* the reaction CH3* → CH2* + H* on Si-terminated PtSi(011) (axes b < a < c): r2SCAN+rVV10//rev-vdW-DF2 (remark: the same calculation in rev-vdW-DF2 missed its lab check) forward activation barrier from the adsorbed reactant 2.00 eV
* Pt2Y [No. 227], DFT-r2SCAN optimised crystal structure: HSE06 + Boltzmann transport with a constant mean free path (remark: the same calculation in r2SCAN missed its lab check) apparent carrier concentration from the magnitude of the mean Hall coefficient at 295 K 2.25 ×10²² cm⁻³, Hall mobility at 295 K normalized to a 1 nm mean free path 1.63 cm² V⁻¹ s⁻¹
* Si substituting for Ga at the 180° domain wall on (10-10) in wurtzite GaN, inversion boundary IDB* with zigzag structure, defect with q = +1, periodic wall area 99 Å² per defect: LDA on r2SCAN+rVV10 geometries (remark: not checked against measurements; uncorrected for its images' field, which can attract the wall) binding energy of the defect to the domain wall, positive for attraction 0.181 eV, magnitude of the energy change of the defect from one domain to the other 0.000 eV
* amorphous Al2O3 with 7.2 OH per 100 Å² of surface, tricarbonyl(trimethylenemethane)ruthenium adsorbed on a full inhibitor layer of butylphosphonic acid (bound by BuPO3H2 + OH* → PC4H10O3* + H2O; 5.4 per nm²), in-plane cell area 1.11 nm², pressure of the gas 10 Pa: transition-state theory on HSE06-D3(BJ)//r2SCAN+rVV10 (remark: not checked against measurements; one patch of a glass that a learned potential made; the reference layer relaxed to a lower form; the slab has a lower form; with estimated vibrations) log₁₀ of the equilibrium fractional surface coverage of the undissociated molecule at 250 °C, reactions excluded -9.3
* indium gallium oxide (amorphous, 1 In per 1 Ga), In atom (with a share of the trapped electrons; neighbours O at 2.10, 2.20, 2.23 and 2.45 Å; nearest metal In at 2.93 Å; 1.74 Å from the defect) at an O vacancy holding one H (charge -1; as H on metal; the missing O was bonded to 3 In; nearest metals In at 1.7 Å, In at 1.9 Å, In at 2.4 Å, Ga at 3.4 Å and In at 3.4 Å): r²SCAN (remark: such values missed their lab check, which had only other elements; a learned potential made the glass; metals trap two of the electrons, and in HSE06 such forms are almost never as stable as charge +1) indium-115 quadrupolar coupling C_Q 299 MHz, electric field gradient asymmetry parameter 0.13
* gaseous HfCl2I⁻, singlet, anion of: dichloroiodohafnium: ωB97M-V//ωB97X-D3(BJ) ΔE_elec(triplet − singlet) 0.30 eV
* the gas-phase dissociative electron attachment e⁻ + AlHBr → AlH + Br⁻: B2GP-PLYP-D3(BJ)//ωB97X-D3(BJ) (remark: not checked against measurements) thermochemical onset at 0 K -0.24 eV
* amorphous InGaZnO4, O atom (bonded to 1 In, 2 Ga and 1 Zn; 3.49 Å from the defect) at interstitial H (charge +1; as a hydroxyl; nearest metals In at 2.4 Å, In at 2.6 Å, Ga at 2.9 Å, In at 3.0 Å and Ga at 3.1 Å): LAK on r2SCAN geometries (remark: such values missed their lab check; a learned potential made the glass) ¹⁷O NMR quadrupolar coupling parameter C_Q 2.98 MHz
* 4H-SiC [P63mc], Sb on C's site, on the 2b site with 4 Si neighbours at a mean 1.88 Å: HSE (remark: a less sure level; may be too deep; the host's gap may be too narrow; this method missed its lab check) charge-state transition level (+/0) referenced to the VBM 2.95 eV, charge-state transition level (+/0) under the CBM 0.19 eV
* free-standing fluorite-type CeO2 (Fm-3m) nanosheet with (111) faces and 5 cation layers, zero adsorbate coverage: r2SCAN+rVV10 (remark: not checked against measurements) ⟨d_bond⟩ in cation layer 1 from the surface (both faces averaged) 2.342 Å, ⟨d_bond⟩ in cation layer 2 from the surface (both faces averaged) 2.348 Å, ⟨d_bond⟩ in cation layer 3 from the surface (both faces averaged) 2.350 Å
* L12 Pt3Zn [Pm-3m], r2SCAN structure: r2SCAN + Boltzmann transport with a constant mean free path (remark: not checked against measurements) orbital magnetoresistance with the field perpendicular to the current (three-axis average, field × mean free path = 100 T nm) 0.87 %, orbital magnetoresistance with the field perpendicular to the current (three-axis average, field × mean free path = 1000 T nm) 34 %, orbital contribution to the longitudinal magnetoresistance at Bλ = 100 T nm, averaged over x, y and z 0.37 %, orbital contribution to the longitudinal magnetoresistance at Bλ = 1000 T nm, averaged over x, y and z 10 %
* hexagonal gallium(III) nitride, F_{N} defect, C3v-symmetric defect, net charge +2: r²SCAN mean bond length d_F–Ga from the defect F to its 4 nearest Ga atoms (72-atom host supercell, 1×1×1 k-mesh) 2.205 Å, total spin magnetic moment 0 Bohr magnetons
* reaction Rh(acac)3* → Rh(acac)2* + acac* on Si-terminated MnP-type RhSi(011) (axes b < a < c) precovered with 2.5 N(CH3)2 per nm², 1.58 nm² cell, acac: acetylacetonate: harmonic transition-state theory on rev-vdW-DF2 (remark: this method missed its lab check on clean surfaces' barriers; a lower path may have been missed; may be too fast, as any rise to the separated fragments isn't counted) log10 k_fwd (s⁻¹) at 200 °C -1.9, log10 k_fwd (s⁻¹) at 300 °C 0.2, log10 k_fwd (s⁻¹) at 400 °C 1.7
* gas-phase dissociative ionization e⁻ + Ta(NtBu)H3 → Ta(NtBu)H2⁺ + H + 2 e⁻: r2SCAN-D4//ωB97X-D3(BJ) (remark: not checked against measurements) thermochemical onset at 0 K 10.31 eV
* individual Cl atom on the (111) surface of Al: r2SCAN+rVV10 (remark: this method missed its lab check on barriers) lowest hopping diffusion barrier 0.170 eV
* α-cristobalite SiO2(101) with single silanols (one OH per surface Si) at 4.9 per nm², reaction O-SiMe3* + Al2Me6 → O-Al2Me5* + SiMe4 (inhibitor's displacement; following O-H* + SiMe3(NMe2) → O-SiMe3* + HNMe2; the grafted Si is bonded to one O of the surface), A = 1.63 nm² per surface cell: RPBE//r2SCAN+rVV10 (remark: not checked against measurements; a higher saddle may lie on the way) barrier height referenced to the adsorbed state 2.63 eV, E_TS − E(separated reactants) 3.05 eV, E_b,rev referenced to the adsorbed products 2.93 eV, overall energy barrier including desorption (largest rise from any state to a later one) 3.05 eV
* V_O containing one H in amorphous In_2Ga_3Zn_1O_x, charge state -1, H bonded to Zn (1.82 Å) and In (2.05 Å), closest O 2.47 Å away from H: r²SCAN (remark: a learned potential made the glass; this method's wavenumbers just missed their lab check) wavenumber of the stiffest harmonic H mode 1156 cm-1, Q_B(H) -0.49 e
* HfO2(001) (monoclinic, clean surface), ordered monolayer of the alcohol C12H26O (R-OH → RO* + H*, R = dodecyl, H* on a surface anion), Γ = 3.79 molecules nm⁻², 1/cell: rev-vdW-DF2 (remark: this kind of calculation missed its lab check) monolayer height, measured from the uncoated surface's highest atom to the molecules' highest atom with H omitted 10.6 Å
* one zinc atom incorporated on the cobalt sublattice of CoSi at 3.0 Å below the Co/Si-terminated (100) face: r2SCAN+rVV10 on rescaled rev-vdW-DF2 geometries (remark: the same calculation in rev-vdW-DF2 missed its lab check on pure metals; the slab may have a lower magnetic state; the clean slab may be magnetic) formation energy of substitutional Zn on the Co site, referenced to solid Zn and ferromagnetic solid Co 1.61 eV
* gas-phase silylation reaction Rh(CH2CHCH2)3 + SiHCl3 → Rh(CH2CHCH2)2(SiCl3) + CH3CHCH2: transition-state theory with Eckart tunneling on ωB97M-V//ωB97X-D3(BJ) (remark: not checked against measurements) log10(k_∞/k_coll) at 100 °C -9.4, log10(k_∞/k_coll) at 200 °C -8.7, log10(k_∞/k_coll) at 300 °C -8.2, log10(k_∞/k_coll) at 400 °C -7.9
* V_O in a-In-Ga-Zn-O (In:Ga:Zn = 1:3:6), number of atoms: 154, sample index: 2: HSE (remark: a learned potential made the glass; not checked against measurements; the RPA puts such levels lower in energy; corrected for the glass's own relaxation) (+2/0) charge transition level below the conduction band minimum, between the most stable site of each charge state -0.18 eV
* gallium zinc oxide (amorphous, 2 Ga per 1 Zn), O atom (neighbours Ga at 1.86 Å (which has 5 O), Zn at 1.90 Å (4 O), Zn at 1.92 Å (3 O); 5.41 Å from the defect) at an O vacancy holding one H (charge 0; as H on metal; the missing O was bonded to 2 Ga and 1 Zn; nearest metals Zn at 1.8 Å, Ga at 1.8 Å, Ga at 2.4 Å, Ga at 3.0 Å and Ga at 3.3 Å): r²SCAN (remark: not checked against measurements; a learned potential made the glass; this form is never the stable one in HSE06) ¹⁷O isotropic hyperfine coupling constant -65.4 MHz, ¹⁷O HFC tensor principal value of least magnitude -56.1 MHz, intermediate-magnitude ¹⁷O A-tensor principal component -56.5 MHz, oxygen-17 principal hyperfine parameter A of largest magnitude -83.5 MHz
* Si-Ge bond breaking by H2F3⁻(aq) in SiGe modeled as a SiH2(GeH3)-GeH3 cluster, 3 extra explicit H2O, [etchant] = 1 M, associative pathway: LC-ωPBE-D3(BJ)/SMD//B3LYP-D4 (remark: this method missed its lab check; the change with temperature is unreliable; ωB97M-V's barriers for Ge and SiGe are far above those from measured etch rates) base-10 logarithm of the per-bond Eyring rate in s⁻¹ at 80 °C and an etchant concentration of 1 mol L⁻¹ -5.1
* H loss from cyclo[C(CCH)CCHCHCH]* to the surface, giving cyclo[C(CC)CCHCHCH]* + H*, on Al/Ir-terminated IrAl(110): RPBE//rev-vdW-DF2 (remark: not checked against measurements) reaction energy with each species adsorbed separately 0.51 eV